Calculated properties

| crystal | case | functional | remark | As 3d binding energy shift from the defect-free crystal in the initial-state approximation, for one atom 2.9 Å from the defect centre (lower value of 2 site types at this distance) [eV] | initial-state As 3d core-level binding energy shift relative to the pristine crystal, averaged over 2 atoms at 2.9 Å from the defect center (higher value of 2 inequivalent site types at that distance) [eV] | As 3d initial-state CLS (binding-energy scale, perfect-crystal reference) of one atom at a distance of 4.2 Å from the defect centre [eV] |
|---|---|---|---|---|---|---|
| gallium arsenide (GaAs) | silicon-copper pair (Si_As–Cu_Ga), defect charge of -1 | r2SCAN meta-GGA | such values missed their lab check; one k-point can split like atoms by about 0.3 eV | -0.54 | -0.44 | -0.30 |